First-principles data

Formula	Space group	Case	Method	Remark	Result
Pd13Ni2	P-1	(100) surface, 9.3 Å film	v2-sregTM	-	net moment 0.45 μB/atom
HfSnS2Se2	C2/m	In dopant on a Sn site (In_Sn) (next to 4 S and 2 Se), 1 out of 4	BEEF-vdW	doubtful: the moment doesn't fit the electron count, so bands are partly filled on this k-mesh	theoretical widest gap near the Fermi level 0.747 eV; theoretical gap between filled and empty levels 0.000 eV
AgSnF6	P-1	neutral F vacancy defect (Vac_F) (site 3 of 3), 32-site supercell	r²SCAN	-	density of states within about 0.4 eV of the Fermi level 0.420 states/eV per atom
BeZnTe2	Cm	-	r2SCANh	-	theoretical widest gap near the Fermi level 2.872 eV; theoretical gap between filled and empty levels 2.872 eV
CrFe2AlB4	Pmmm	Zn substituting for Al, 1 in 4	HSE12s	-	density of states within about 0.4 eV of the Fermi level 0.185 states/eV per atom; spin polarisation near the Fermi level -16.01 %; net spin moment of the cell 26.07 μB; largest spin moment on one atom 2.460 μB
Ti2CoGa	P4/mmm	Pd dopant on a Co site (Pd_Co), 1 out of 8	HSE	-	density of states within about 0.4 eV of the Fermi level 0.568 states/eV per atom
Cd3HgSe4	Amm2	-	PET-OMat-S (machine-learned potential)	-	volume 30.1 Å³/atom
In4NAs2Sb	R3m	neutral Sb-on-In antisite (Sb_In) (next to 1 As and 3 N), 32-atom supercell, elemental reference states	MACE-MPA-0 (machine-learned potential)	-	defect formation energy 0.57 eV
BaSrTe2	P4/mmm	neutral Te vacancy defect (Vac_Te) (next to 2 Ba and 4 Sr), 32-site supercell	r²SCAN	-	mean outward shift of the defect site's first shell of neighbours -0.020 Å; largest shift of a host atom 0.103 Å
In5GaP2Sb4	Cm	neutral Cu interstitial, 24-atom cell	r2SCAN+SOC	-	density of states within about 0.4 eV of the Fermi level 0.158 states/eV per atom
(010) SnSiGe2 surface	Pmc2_1	film thickness: 7.1 Å, termination: H	optB86b-vdW	doubtful: it includes the strain energy of another functional's geometry	surface energy relative to the bulk and H2 molecules 0.558 J/m²
In3GaSeS3	Pm	Sn dopant on an In site (Sn_In) (next to 1 In and 3 S), 1 out of 12	r2SCAN+rVV10	doubtful: the cells may be in different spin or electronic states, so their differences needn't come from the stated change	substitution energy 1.35 eV